crystal; space group; system; theory; remark; result
KOH·H₂O; P2₁; -; HSE06+D3; -; volume 10.2 Å³/atom
Ca₂Fe₂O₅; Ima2; element: F; r²SCAN+U; -; calculated band gap once filled with F 0.70 eV
NaTlCl2; R-3m; -; r²SCAN; -; volume 27.2 Å³/atom
okayamalite (B₂Ca₂O₇Si); -; -; G0W0 with the Bethe-Salpeter equation (from r²SCAN); estimated for the indirect exciton, with the direct one at 8.43 eV; calculated optical gap by G0W0 and the Bethe-Salpeter equation 8.27 eV
Co₃LuNi₂; P6/mmm; -; r²SCAN; -; formation energy -0.17 eV/atom
CrO₅V; P4/n; -; r²SCAN+U+rVV10; -; net magnetic moment 0.00 μB/atom
BrFeO₃Sr₂; P4/nmm; -; r²SCAN+U; -; net magnetic moment 0.00 μB/atom
CuFeLaO₅Sr; P2/m; -; r²SCAN+U; -; volume 12.7 Å³/atom
MgVF6; P-1; -; r²SCAN+U fit to orders, mean field; -; mean-field Curie temperature by the fit to orders 3 K
BiF₃O₂Th; P2₁/m; -; r²SCAN; -; net magnetic moment 0.00 μB/atom
AsNaTe₂Zr₂; R3̄m; -; r²SCAN+rVV10; -; net magnetic moment 0.00 μB/atom
Bi₂ClLuO₄; P4/mmm; -; r²SCAN+rVV10; -; "shear modulus 47 GPa; Young's modulus 119 GPa"